Simulation summary

Crystal & Space group & Case & Theory & Result \\
\hline
lanthanum copper oxysulfide & #129 & F-on-S substitution (F_S) & r²SCAN with HSE06 band edges & 300 K emission peak width (FWHM) for capture of a CBM electron by the 0 charge state 0.55 eV \\
ordered Ga0.25Al0.75N & #6 & C-on-N substitution (C_N), Wyckoff position 1a (0.39, 0, 1.0) & r²SCAN with HSE06 band edges & 300 K emission peak width (FWHM) for capture of a CBM electron by the 0 charge state 0.59 eV \\
Sc2W3O12 & Pbcn & V on Sc's site & r²SCAN with HSE06 band edges & 300 K emission peak width (FWHM) for capture of a CBM electron by the +1 charge state 0.66 eV \\
sodium monosilicide & #15 & Ga-on-Si substitution (Ga_Si), 8f (0.06, 0.2, 0.69) & r²SCAN with HSE06 band edges & 300 K emission peak width (FWHM) for capture of a CBM electron by the 0 charge state 0.34 eV \\